First-principles data

HfInTe2 [R-3m]; GGA-PBEsol (remark: without LO-TO splitting); ω_max(Γ) 198 cm^-1
KMgAsCl6 [P312]; PET-MAD-S 1.6 (machine-learned potential) (remark: without LO-TO splitting); ω_max(Γ) 315 cm^-1
stibnite (antimony trisulfide), (001) plane strained biaxially by +4.5%, remaining dimensions unchanged; PET-OMat-S+D3(BJ) (machine-learned potential) (remark: without LO-TO splitting); ω_max(Γ) 324 cm^-1
CuAl2-type Ta2Ni; EAM (force field) (remark: without LO-TO splitting); ω_max(Γ) 301 cm^-1